First-principles data

formula, space group, system, functional, remark, result
Y2RuAg, Fm-3m, -, r2SCAN meta-GGA, -, formation energy -0.34 eV/atom
Nb2CBi2, #166, -, r2SCAN+rVV10, -, density 9.83 g/cm³
V2Ni3Ir4, C2/m, 193Ir Mössbauer spectrum, r2SCAN meta-GGA, -, mean isomer shift against Ir metal 1.08 mm/s
ThAsSe, P4/nmm, -, r2SCAN meta-GGA, -, absorption of a small sphere in water (400 to 700 nm) 12 μm²/μm³; absorption of a small sphere in water (700 to 1350 nm) 12 μm²/μm³
SrAu5Si2Bi, #123, -, r2SCAN meta-GGA, -, field gradient Vzz (Sr) 3.75 ×10²¹ V/m²; field gradient's asymmetry (Sr) 0.00; quadrupole coupling size (Sr) 27.6 MHz; highest NQR line (Sr) 4.60 MHz; field gradient Vzz (Si) -0.77 ×10²¹ V/m²; field gradient's asymmetry (Si) 0.00
Ti4Nb2C3Sb3, #15, -, r2SCAN meta-GGA, -, mean Bader charge (Ti) 1.50 e; mean Bader charge (Nb) 1.33 e; mean Bader charge (C) -2.00 e; mean Bader charge (Sb) -0.89 e
Mg2TeI2, #166, -, r2SCAN+rVV10, -, mean Bader charge (Mg) 1.66 e; mean Bader charge (Te) -1.64 e; mean Bader charge (I) -0.84 e
La3Rh7As4, C2/m, -, r2SCAN meta-GGA, -, resistivity times mean free path along worst axis 29.8 ×10⁻¹⁶ Ω m²
Ba3Pd2P2, #71, -, r2SCAN+rVV10, -, formation energy -1.02 eV/atom
YRuRh2B, P4/mmm, -, r2SCAN meta-GGA, -, shear modulus 110 GPa; Young's modulus 278 GPa; Poisson ratio 0.27; density 9.28 g/cm³; hydrostatic bulk modulus 201 GPa; universal anisotropy index 0.29
Fe4Ir, #87, -, r2SCAN meta-GGA, "metallic, and in good metals electrons carry most of the heat", bulk over shear modulus 2.35; longitudinal sound speed 5.40 km/s; transverse sound speed 2.81 km/s; mean sound speed 3.15 km/s; Debye temperature 404 K; minimum lattice thermal conductivity 1.1 W/(m K)
sodium orthoantimonate, #13, -, r2SCAN meta-GGA, -, distance to the next valence band 0.00 eV
Zr3Ga3Al, C2/m, -, r2SCAN meta-GGA, -, volume 18.6 Å³/atom
Y2UN3, #71, -, HSE06 hybrid DFT, -, theoretical band gap 0.00 eV
Nb2Zn3Al, #166, -, r2SCAN meta-GGA, -, resistivity times mean free path along worst axis 16.9 ×10⁻¹⁶ Ω m²
BeHI, #36, -, HSE06 hybrid DFT, -, theoretical band gap 4.83 eV
Ba2GaBiO, P21/m, -, r2SCAN+rVV10, -, elastic constant (C44) 32.5 GPa; elastic constant (C55) 13.5 GPa; elastic constant (C66) 22.2 GPa; elastic constant (C15) 3.6 GPa; elastic constant (C25) 0.2 GPa; elastic constant (C35) 5.1 GPa
FrYCdS3, #63, -, r2SCAN+rVV10 shifted to the HSE06 gap, -, onset of direct absorption at 1 per μm 3.72 eV; theoretical onset above band gap 0.05 eV; onset of direct absorption at 10 per μm 4.17 eV; direct absorption at 589 nm 0.00 per μm; efficiency of an ideal solar cell 0.5 μm thick by direct absorption 0.5 %
Hf2MoPt, #123, -, r2SCAN meta-GGA, -, formation energy -0.68 eV/atom
Ti3Co4In, R-3m, -, r2SCAN meta-GGA, -, shear modulus 96.2 GPa; Young's modulus 241 GPa; Poisson ratio 0.25; density 7.53 g/cm³; hydrostatic bulk modulus 161 GPa; universal anisotropy index 0.05
C8H5BF3IO4, P-1, -, HSE06 hybrid DFT, -, theoretical least direct gap 4.34 eV; theoretical band gap with spin-orbit coupling 4.34 eV; theoretical least direct gap with spin-orbit coupling 4.34 eV
Rb2AuAs, #63, -, HSE06 hybrid DFT, -, theoretical band gap 1.55 eV
Tl5In3Se8, P-42m, -, r2SCAN+rVV10, -, theoretical least direct gap 0.93 eV; theoretical band gap with spin-orbit coupling 0.55 eV
Sr2Pd4CuGa3, #115, -, r2SCAN meta-GGA, -, "electrons per atom (filled shells, Pd 4d) 9.4; band centre from the Fermi level (filled shells, Pd 4d) -3.35 eV; electrons per atom (filled shells, Cu 3d) 9.8; band centre from the Fermi level (filled shells, Cu 3d) -2.46 eV; electrons per atom (filled shells, Ga 4s) 1.4; band centre from the Fermi level (filled shells, Ga 4s) -6.53 eV"